According to PBEsol, W2Sr2BaO9 (space group R3m) (remark: doubtful: the cell and its end members may not have kept one structure) has an energy of mixing from Ba3W2O9 and Sr3W2O9 in the R-3m structure of 3.471 meV/atom.